crystal; symmetry; functional; shear modulus of elasticity [GPa]; E [GPa]
Ti5Ta2N8; P-1, no. 2; GGA-PBEsol; 184; 453
Rb17Na6InAl8F48; Fm-3m, no. 225; r²SCAN; 23; 60